Simulation summary

[N12] FeSb2O6 [P42/mnm], (100) surface, 7.0 Å film: work function = 5.90 eV
[mBEEF] Ge2 Mo1 Si4 Ti2 [C222], (001) face, 19.6 Å thin film: work function = 3.93 eV
[PET-MAD-S 1.6 (machine-learned potential)] Zn3STeSe [Cc]: volume = 23.4 Å³ per atom
[r²SCAN] Ti2IrRhCo2Al2 [P-4m2], Cu substituting for Co (site 1 of 2), 1 in 8 (remark: doubtful): substitution energy = 0.71 eV
[SOGGA] Mo3 Se4 Te4 Ti1 [P3m1], neutral Mo vacancy defect (site 2 of 3), supercell of 36 atoms (remark: doubtful): net spin moment of the cell = 0.000 μB
[r²SCAN] As2 In7 P4 Sb1 [Imm2], Sn dopant on an In site (site 6 of 7), 1 in every 14 substituted: lattice constant a = 4.308 Å, lattice constant b = 4.305 Å, lattice constant c = 42.34 Å, mean distance from the doped site to its 4 nearest neighbours = 2.599 Å, change in volume per atom = 1.040 %
[r²SCAN] ordered Ba0.75Sr0.25Mg2 [P3m1], Ca dopant on a Ba site (next to 3 Ba, 12 Mg and 1 Sr), 1 in every 9 substituted: substitution energy = 0.03 eV
[vdW-DF2] Al1 In2 Sc5 [I4/mmm], neutral native Sc interstitial, 32-atom supercell, referenced to the pure elements (remark: doubtful: it includes the strain energy of another functional's geometry): formation energy = 2.30 eV
[rVV10] Hf2 Nb2 S3 Se1 Te4 [P1]: volume = 25.9 Å³ per atom
[r²SCAN] L12 CrPt3 [Pm-3m], Hf dopant on a Cr site, 1 in every 8 substituted: substitution energy = -3.32 eV
[optPBE-vdW] Cl1 O11 Ti6 [Cm], near pair (remark: doubtful): net spin moment of the cell = 0.247 μB, largest spin moment on one atom = 0.076 μB
[HSEsol] Cu2 Pd2 Sn1 [C2/m], Ni dopant on a Pd site, 1 in every 12 substituted: density of states within about 0.4 eV of the Fermi level = 0.290 states/eV per atom